First-principles data

| Formula | Case | Theory | Wiberg bond index of the Al–N bond to the leaving group | IAO charge on the central Al atom [e] | IAO partial charge of the leaving nitrogen atom [e] |
|---|---|---|---|---|---|
| the second transition state in the aqueous cleavage of the Al-N bond of Al(OH)F(H2O)-NHAl(OH)2(H2O) (a cluster model of AlN) by HF | 3 further explicit waters, etchant at 1 mol/L, a path on which the metal first binds the new group; at this point: Al-N breaks | ωB97M-V/SMD//B3LYP-D4 | 0.05 | 1.57 | -1.10 |